First-principles data

We ran DFT-PBEsol on Cd2 Hf1 O6 Ti1 (R3, No. 146) (ε = +3% along [0001], all other strain components zero) and found that its strain energy is 6.052 meV/atom and its uniaxial stress (+ tensile, − compressive) is 5.530 GPa. When Ga2 S1 Te1 (P-3m1, No. 164) (ε_[1-100] = -0.8%, uniaxial) is calculated with r²SCAN+D3(BJ), the strain energy is 0.466 meV/atom and the uniaxial stress (+ tensile, − compressive) is -0.679 GPa. We ran DFT-r2SCAN on Au3 Cu2 (P-3m1, No. 164) (ε_[11-20] = +3.6%, uniaxial) (remark: doubtful) and found that its strain energy is -0.803 meV/atom. When Au8 Hf1 Ti1 Zn6 (Cmmm, No. 65) (ε_[100] = +2.4%, uniaxial) is calculated with MACE-MPA-0 (machine-learned potential), the strain energy is 0.739 meV/atom and the uniaxial stress (+ tensile, − compressive) is 0.593 GPa. When Ag6 O8 S1 Sn1 (I4_1/amd, No. 141) (ε_biax = +2% in the (110) plane, all other strains zero) is calculated with DFT-PBEsol, the strain energy is 4.641 meV/atom and the average in-plane stress (tensile positive) is 2.886 GPa. We ran PET-MAD-S 1.6 (machine-learned potential) on Al1 N4 Sc1 Y2 (C2/m, No. 12) (ε_[010] = -1%, uniaxial) and found that its strain energy is 0.982 meV/atom and its uniaxial stress (+ tensile, − compressive) is -2.669 GPa. We ran PET-OMat-S (machine-learned potential) on Cu1 N2 P1 (I-42d, No. 122) (ε_biax = +1.6% in the (100) plane, all other strains zero) and found that its strain energy is 6.824 meV/atom and its average in-plane stress (tensile positive) is 6.821 GPa. We ran PET-MAD-S 1.6 (machine-learned potential) on Hf3 N5 Ta2 (C2/m, No. 12) (+2.4% (001) biaxial strain) and found that its strain energy is 17.27 meV/atom and its average in-plane stress (tensile positive) is 10.15 GPa. We ran SevenNet-l3i5 (machine-learned potential) on UReB3 (P63/mmc) (+3.6% biaxial strain in the (0001) plane, other dimensions held) and found that its strain energy is 57.52 meV/atom and its average in-plane stress (tensile positive) is 20.97 GPa. We ran PBEsol+D3(BJ) on Ga3AlPAs3 (Pmm2) (+1.5% uniaxial strain along [100]) and found that its strain energy is 1.739 meV/atom and its uniaxial stress (+ tensile, − compressive) is 1.703 GPa. We ran PET-OMAD-S (machine-learned potential) on Sc2TaCo (Imm2) (+2% biaxial strain in the (010) plane) and found that its strain energy is 9.012 meV/atom and its average in-plane stress (tensile positive) is 3.973 GPa. When Cd1 Pb3 Se4 (P4/mmm, No. 123) (+1% (100) biaxial strain) is calculated with GFN1-xTB (tight binding), the strain energy is 1.909 meV/atom and the average in-plane stress (tensile positive) is 1.191 GPa.